Computed values

formula & space group & case & method & remark & result \\
\hline
holmium tetraboride (HoB4) & P4/mbm, #127 & interstitial H & r2SCAN & 4f moments left out & binding energy of one added H atom -0.49 eV; volume that one added H atom takes up 1.8 Å³; change of the cell's net moment with one H atom added 0.00 μB \\
TbB2C2 & P4/mbm, #127 & interstitial H & r2SCAN & 4f moments left out & binding energy of one added H atom -0.48 eV; volume that one added H atom takes up 2.5 Å³; change of the cell's net moment with one H atom added 0.00 μB \\
Al2Ti & I41/amd, #141 & interstitial H & OFR2 & in a cell of 24 atoms & binding energy of one added H atom -0.25 eV; volume that one added H atom takes up 1.7 Å³ \\
V5TiC6 & C2/m, #12 & interstitial H & r2SCAN & - & binding energy of one added H atom -1.56 eV; volume that one added H atom takes up 3.7 Å³; change of the cell's net moment with one H atom added 0.00 μB \\
Zr14N19 & Cmcm, #63 & interstitial H & r2SCAN & - & binding energy of one added H atom 1.19 eV; volume that one added H atom takes up 2.0 Å³; change of the cell's net moment with one H atom added 0.00 μB \\
Au3GaAl8 & Pm-3m & interstitial H & r2SCAN & sensitive to the k-mesh & binding energy of one added H atom -1.13 eV \\
Ru2LaSiN & Cmcm, #63 & interstitial H & r2SCAN & - & binding energy of one added H atom -0.31 eV; volume that one added H atom takes up 2.3 Å³; change of the cell's net moment with one H atom added 0.00 μB \\
TiWC2 & I41/amd & interstitial H & r2SCAN & - & binding energy of one added H atom -1.75 eV; volume that one added H atom takes up 4.1 Å³; change of the cell's net moment with one H atom added 0.00 μB \\